Computed values

With SCAN, we obtain for GaSbTi6 (space group P-6m2, #187) (pressure: 7.5 GPa) an electronic density of states near the Fermi level (within about 0.2 eV) of 0.913 states/eV per atom.
With GGA-PBE, we obtain for TaVIr2 (space group P4/mmm) a formation energy of -0.53 eV/atom.
Calculations on face-centered cubic gold with optB88-vdW yield an electronic density of states near the Fermi level (within about 0.2 eV) of 0.291 states/eV per atom, a ⟨v_F⟩ of 13.32 10⁵ m/s, a Voigt–Reuss–Hill shear modulus of 16.89 GPa, a Young's modulus (Voigt–Reuss–Hill average) of 48.76 GPa, a C11 of 156.2 GPa and a C12 of 137.0 GPa. Experiment gives it a shear modulus of 28 GPa (fcc, polycrystal), a Young's modulus of 78.5 GPa (300 K), a C11 of 192.44 GPa (single crystal, 296.5 K) and a C12 of 164.5 GPa (single crystal).
With RPBE+SOC, we obtain for Al10MoW (space group P312, #149) a volume of 15.7 Å^3/atom.